Computed values

loss of SH⁺ from gaseous Zr(SH)₃⁺ to leave neutral Zr(SH)₂ by ωB97M-V//ωB97X-D3(BJ) (remark: not checked against measurements; a ground state's spin is unsure) -> E_diss at 0 K 7.34 eV
gas-phase dissociation Sb(vinyl)2⁻ → Sb(vinyl) + C2H3⁻ by ωB97M-V//ωB97X-D3(BJ) (remark: not checked against measurements) -> E_diss at 0 K 3.31 eV
breakup of the free Rh(NH₂)₂⁻ ion into separated Rh(NH₂) and NH₂⁻ fragments by ωB97M-V//ωB97X-D3(BJ) (remark: not checked against measurements; a ground state's spin is unsure) -> E_diss at 0 K 3.34 eV
breakup of the free Si₂H₅Cl⁻ ion into separated SiH₂Cl and SiH₃⁻ fragments, parent molecule: chlorodisilane by ωB97M-V//ωB97X-D3(BJ) (remark: not checked against measurements) -> E_diss at 0 K 1.98 eV
gas-phase fragmentation of the CrO₂Cl₂⁻ anion to Cl⁻ and neutral CrO₂Cl by ωB97M-V//ωB97X-D3(BJ) (remark: not checked against measurements; unsure, as CCSD(T) disagrees; the double hybrid and the other functionals disagree) -> E_diss at 0 K 3.36 eV
gas-phase fragmentation of the FeO(OH)₂⁻ anion to O⁻ and neutral Fe(OH)₂ by ωB97M-V//ωB97X-D3(BJ) (remark: not checked against measurements; unsure, as CCSD(T) disagrees; the double hybrid and the other functionals disagree) -> E_diss at 0 K 3.87 eV
gas-phase fragmentation of the VO₂Cl⁻ anion to O⁻ and neutral VOCl by ωB97M-V//ωB97X-D3(BJ) (remark: not checked against measurements; unsure, as CCSD(T) disagrees) -> E_diss at 0 K 6.66 eV
gas-phase dissociation Mo(iPrCp)H2⁻ → Mo(iPrCp)H + H⁻ by ωB97M-V//ωB97X-D3(BJ) (remark: not checked against measurements; a ground state's spin is unsure) -> E_diss at 0 K 3.17 eV
Ti(NH₃)⁺ + Cl dissociation pathway of isolated TiCl(NH₃)⁺ by ωB97M-V//ωB97X-D3(BJ) (remark: not checked against measurements) -> E_diss at 0 K 4.28 eV
gas-phase dissociation Hdmamp⁺ → CH2NMe2⁺ + (CH3)2COH, parent molecule: 1-dimethylamino-2-methyl-2-propanol by ωB97M-V//ωB97X-D3(BJ) (remark: not checked against measurements) -> E_diss at 0 K 1.30 eV
gas-phase dissociation Nb(NtBu)H⁺ → NbH⁺ + NtBu by ωB97M-V//ωB97X-D3(BJ) (remark: not checked against measurements; unsure, as CCSD(T) disagrees) -> E_diss at 0 K 5.68 eV
the gas-phase dissociation ZrCl4(OH2)⁺ → ZrCl3(OH2) + Cl⁺ by ωB97M-V//ωB97X-D3(BJ) (remark: not checked against measurements) -> E_diss at 0 K 7.53 eV